Calculated properties

Yttrium diffusing by the vacancy mechanism in Au (Fm-3m) (on Au's site, paired with a vacancy of Au) was studied in optB86b-vdW on r2SCAN geometries (remark: the same calculation in r2SCAN missed its lab check on differences between solutes), where its Ea for diffusion, equilibrium cv equals 1.22 eV and its Ea for diffusion at constant cv equals 0.61 eV.

Within PBE0-D3(BJ) on r2SCAN+rVV10 geometries, the reaction Si-O + CH3OH → Si-OCH3 + H-O of one molecule with one Si-O bond in BPSG oxide with atomic ratios B/Si = 3/14 and P/Si = 2/14 (simulation cell Si28B6P4O75) (at one 1.6 Å bond picked as typical, with the attacked Si bonded to 4 O, and the leaving O to 2 Si at an angle of 138° to the bond) (remark: not checked against measurements; the glass is a bond-switching model) is found to have an insertion energy of the intact molecule from the gas phase to a site beside the bond in the empty glass of 0.24 eV.

initially bare 4H-SiC(11-20), after adsorbing 22.4 O per nm² (1.07 nm² cell) was studied in r2SCAN+rVV10 (remark: a lower structure may exist; a rebuilt layer, which a real surface needn't reach), where its N_broken (back bonds, per cell) equals 26.

a bilayer of WSiGeN4 (N-Ge-N-W-N-Si-N from the bottom) on WSiGeN4 (N-Si-N-W-N-Ge-N from the bottom) sliding from AbBcBbA BcCaCcB to AbBcBbA CaAbAaC stacking (sites lettered from the bottom, anions in capitals) was studied in rev-vdW-DF2 (remark: not checked against measurements), where its shear domain-wall energy per unit length in the FK model equals 1.519 eV/nm, its γDW (tensile, Frenkel-Kontorova) equals 2.548 eV/nm and its width of a tensile domain wall in the Frenkel–Kontorova model equals 11.96 nm.

Within transition-state theory with Eckart tunneling on ωB97M-V//ωB97X-D3(BJ), the gas-phase oxygen transfer Cu(hfac) + N2O → CuO(hfac) + N2 (hfac: hexafluoroacetylacetonate) (remark: this method missed its lab check on rates; spin-contaminated; part of the path wasn't followed, so the barrier may be higher; needs a change of spin, so may be far slower; a far lower saddle may exist) is found to have a common logarithm of the limiting high-pressure second-order rate constant in cm³/(molecule·s) at 100 °C via the singlet pathway of -26.3, a common logarithm of the limiting high-pressure second-order rate constant in cm³/(molecule·s) at 200 °C via the singlet pathway of -23.4, a common logarithm of the limiting high-pressure second-order rate constant in cm³/(molecule·s) at 300 °C via the singlet pathway of -21.5 and a common logarithm of the limiting high-pressure second-order rate constant in cm³/(molecule·s) at 400 °C via the singlet pathway of -20.2.

the aqueous half-reaction [WOF(OH)3]⁻ + H2O + e⁻ ⇌ [WF(OH)5]²⁻ was studied in r2SCAN-D4/SMD//B3LYP-D4 with no outer waters and a literature proton hydration energy (remark: the same calculation in ωB97M-V/SMD missed its lab check; the method's mean absolute error on like measurements is 0.26 V), where its E° vs SHE equals -2.19 V.

A freestanding 0.66 nm (112) film of NbP (I4_1md) (6 atomic layers, unlike faces with the top one Nb-terminated, with 3.4 N atoms/nm² adsorbed in an ordered layer on the top face) was studied in r2SCAN (remark: this method missed its lab check on elements' work functions; magnetic here, unlike the bulk, perhaps spuriously), where its mean work function φ (upper and lower surfaces) equals 4.49 eV.

Within HSE06 ΔSCF on r2SCAN geometries, the nearest metal to an H on metal at an O vacancy holding one H (charge -1; with two electrons trapped on metals) in amorphous 2:3:1 indium-gallium-zinc oxide (remark: not checked against measurements; a learned potential made the glass; most sites may ionize in a larger cell; some sites aren't minima in HSE06; some sites include a lasting rearrangement of the glass; most sites are probably less stable than at charge +1) is found to have a 1σ spread of the Ga 2p core-level binding-energy shift over 21 sites where that atom is Ga of 0.32 eV.

An H atom (neighbours In at 1.85 Å (which has 4 O), In at 1.97 Å (3 O); nearest O at 2.43 and 2.56 Å) at an O vacancy with one H 3.1 Å away (charge -1; as H on metal; the missing O was bonded to 3 In; the metals nearest to the vacant site are In at 1.5 Å, In at 2.1 Å, In at 2.4 Å, Zn at 2.4 Å and In at 3.6 Å) in indium zinc oxide (amorphous, 2 In per 1 Zn) was studied in HSE06 on r2SCAN geometries (remark: such values missed their lab check, which had only other elements; a learned potential made the glass; it may ionize in a larger cell; metals trap two of the electrons, and in HSE06 such forms are almost never as stable as charge +1; includes a lasting rearrangement of the glass), where its ²H QCC (C_Q) equals 0.054 MHz and its asymmetry parameter of the nuclear quadrupole interaction equals 0.33.

Within HSE06-D3(BJ)//r2SCAN+rVV10, the reaction Hf(OH)* + Cl* + H2O(g) → Hf(OH)2* + HCl(g) at a top Hf atom (originally bonded to 4 O and 3 Cl) on Cl-terminated m-HfO2(-111) (9.2 Cl nm⁻²) (1.31 nm² cell) (remark: not checked against measurements; a state may be metastable; includes the strain of a crowded layer; may include a rearrangement of the surface) is found to have a reaction energy of the ligand's uptake of -0.06 eV.

Within HSE06, zirconium-site lanthanum paired with zirconium-site scandium (La_{Zr}–Sc_{Zr}) in monoclinic ZrO2 (charge -1, spin 1/2, about C1 symmetry, nucleus: O with 3 Zr at 2.05 to 2.15 Å, 4.91 Å from the atom with the most spin) (remark: this charge is never the stable one) is found to have a ¹⁷O hyperfine coupling (Axx + Ayy + Azz)/3 of -2.93 MHz, a uniaxial hyperfine constant b of the oxygen-17 nucleus (A∥ = a + 2b) of -2.69 MHz, a nuclear quadrupole coupling constant of ¹⁷O of -0.58 MHz, a nuclear quadrupole coupling asymmetry η of 0.84, an integrated spin magnetization in the atom's Voronoi volume of 0.015 electrons and an integrated p spin density inside the atomic PAW sphere of 0.013 electrons.

Within LAK on r2SCAN geometries, an O atom (bonded to 1 In, 1 Ga and 2 Zn at 1.90 to 2.22 Å) in amorphous 4:1:1 indium-gallium-zinc oxide (defect-free, quenched sample 6) (remark: such values missed their lab check; a learned potential made the glass; the sign means little, as η is near 1) is found to have a C_Q (e²qQ/h) of ¹⁷O of -3.08 MHz.